Calculated properties

| Formula | Symmetry | Functional | Formation energy [eV/atom] |
|---|---|---|---|
| Bi2MnIrO8 | Cmmm, No. 65 | r²SCAN+U | -1.22 |
| Pu2TcH6 | Fm-3m, No. 225 | r²SCAN | -0.51 |
| Na2Pb3HfSe6 | C2/m, No. 12 | r²SCAN+rVV10 | -1.07 |
| Zr8C3N3S2 | P-3m1, No. 164 | r²SCAN | -1.57 |
| La8SiTe4S3 | R-3m, No. 166 | r²SCAN+rVV10 | -1.97 |
| Ba2Ir2Sn | C2/c, No. 15 | r²SCAN | -0.46 |
| Ga5As2PS3 | Pmm2, No. 25 | r²SCAN | -0.61 |
| Na2PbCuF6 | P21/c | r²SCAN+U | -2.48 |
| Ca3Au | Pnma | r²SCAN | -0.50 |
| Y5In3 | I4/mcm, No. 140 | r²SCAN | -0.56 |
| Th2Zn17-type Y2Fe17 | - | r²SCAN | 0.00 |
| ZrIr2Cu | P4/mmm, No. 123 | r²SCAN | -0.59 |